Simulation summary

the gas-phase dissociation MoMeF3⁺ → MoF3 + CH3⁺ was studied in ωB97M-V//ωB97X-D3(BJ) (remark: not checked against measurements), where its energy change on dissociation at 0 K equals 3.18 eV.
Within ωB97M-V//ωB97X-D3(BJ), the gas-phase dissociation FeH2(CO)⁺ (rearranged) → FeH2 + CO⁺ (remark: not checked against measurements) is found to have an energy change on dissociation at 0 K of 8.11 eV.
Within ωB97M-V//ωB97X-D3(BJ), the gas-phase fragmentation reaction [BF(OH)2]⁺ → [OH]⁺ + BF(OH) (remark: not checked against measurements) is found to have an energy change on dissociation at 0 K of 7.21 eV.
the gas-phase dissociation GeCl3(NMe2)⁻ → GeCl3⁻ + NMe2 was studied in ωB97M-V//ωB97X-D3(BJ) (remark: not checked against measurements), where its energy change on dissociation at 0 K equals 0.57 eV.
the gas-phase dissociation GaH(NMe2)⁺ → GaH + NMe2⁺ was studied in ωB97M-V//ωB97X-D3(BJ) (remark: not checked against measurements; a ground state's spin is unsure; the ion is taken intact, though it has a lower isomer), where its energy change on dissociation at 0 K equals 3.82 eV.
the gas-phase reaction OsF5⁻ → OsF4 + F⁻ was studied in ωB97M-V//ωB97X-D3(BJ) (remark: not checked against measurements; a ground state's spin is unsure), where its energy change on dissociation at 0 K equals 3.92 eV.
the gas-phase dissociation Hf(OMe)4(NHMe2)⁺ (in loosely held pieces) → Hf(OMe)3(NHMe2) + OCH3⁺ (rearranged) was studied in ωB97M-V//ωB97X-D3(BJ) (remark: not checked against measurements; DFT may falsely share the charge between the ion's pieces), where its energy change on dissociation at 0 K equals 4.48 eV.
Within ωB97M-V//ωB97X-D3(BJ), the gas-phase dissociation AsPhCl2⁻ → AsCl2 + Ph⁻ (remark: not checked against measurements) is found to have an energy change on dissociation at 0 K of 3.53 eV.
Within ωB97M-V//ωB97X-D3(BJ), the gas-phase dissociation Mo(tBu)F5⁻ → Mo(tBu)F4⁻ + F (remark: not checked against measurements) is found to have an energy change on dissociation at 0 K of 3.94 eV.
IrO2H2⁺ → Ir(O)H2⁺ + O (gas phase) was studied in ωB97M-V//ωB97X-D3(BJ) (remark: not checked against measurements; unsure, as CCSD(T) disagrees), where its energy change on dissociation at 0 K equals 4.31 eV.
the gas-phase dissociation BMe2Br⁺ → BMe2⁺ + Br was studied in ωB97M-V//ωB97X-D3(BJ) (remark: not checked against measurements), where its energy change on dissociation at 0 K equals 0.39 eV.
the gas-phase dissociation LaH2(NH2)⁺ (rearranged) → LaH(NH2)⁺ + H was studied in ωB97M-V//ωB97X-D3(BJ) (remark: not checked against measurements), where its energy change on dissociation at 0 K equals 1.64 eV.
Within ωB97M-V//ωB97X-D3(BJ), Cl atom loss from gas-phase In(SiCl3)Cl2⁻ to give In(SiCl3)Cl⁻ (remark: not checked against measurements) is found to have an energy change on dissociation at 0 K of 2.98 eV.
Within ωB97M-V//ωB97X-D3(BJ), the gas-phase dissociation YCl2(OiPr)⁻ → YCl(OiPr)⁻ + Cl (remark: not checked against measurements) is found to have an energy change on dissociation at 0 K of 5.24 eV.
Within ωB97M-V//ωB97X-D3(BJ), Os(OH)3⁺ formation via neutral loss of OH from Os(OH)4⁺ in the gas phase (remark: not checked against measurements) is found to have an energy change on dissociation at 0 K of 2.71 eV.
Within ωB97M-V//ωB97X-D3(BJ), the gas-phase dissociation GeMe3(OPh)⁻ → GeMe3⁻ + OPh (remark: not checked against measurements; the ion is at best metastable) is found to have an energy change on dissociation at 0 K of 1.52 eV.
Within ωB97M-V//ωB97X-D3(BJ), the formation of I⁺ and CaI by cleavage of the rearranged molecular ion CaI2⁺ in the gas phase (remark: not checked against measurements) is found to have an energy change on dissociation at 0 K of 5.46 eV.
Within ωB97M-V//ωB97X-D3(BJ), the gas-phase dissociation HfCp2(OH)⁻ → HfCp2⁻ + OH (remark: not checked against measurements; more diffuse functions might bind the anion more; the ion is at best metastable) is found to have an energy change on dissociation at 0 K of 5.42 eV.
Within ωB97M-V//ωB97X-D3(BJ), the reaction AsO2(OH)⁺(g) → AsO(OH)(g) + O⁺(g) (remark: not checked against measurements) is found to have an energy change on dissociation at 0 K of 4.99 eV.
Within ωB97M-V//ωB97X-D3(BJ), SiClBr⁺ → SiCl⁺ + Br (gas phase) (remark: not checked against measurements) is found to have an energy change on dissociation at 0 K of 1.43 eV.
Within ωB97M-V//ωB97X-D3(BJ), the gas-phase dissociation MgMeCl⁻ → MgMe + Cl⁻ (remark: not checked against measurements) is found to have an energy change on dissociation at 0 K of 1.77 eV.
the breakup of the free Zr(OH)3⁻ ion into separated Zr(OH)2 and OH⁻ fragments was studied in ωB97M-V//ωB97X-D3(BJ) (remark: not checked against measurements; a ground state's spin is unsure), where its energy change on dissociation at 0 K equals 4.26 eV.
Within ωB97M-V//ωB97X-D3(BJ), the gas-phase dissociation Ta(NEt)I3⁻ → Ta(NEt)I2 + I⁻ (remark: not checked against measurements) is found to have an energy change on dissociation at 0 K of 2.24 eV.
the reaction SiCl2BrI⁺(g) → SiCl2Br(g) + I⁺(g) was studied in ωB97M-V//ωB97X-D3(BJ) (remark: not checked against measurements), where its energy change on dissociation at 0 K equals 3.58 eV.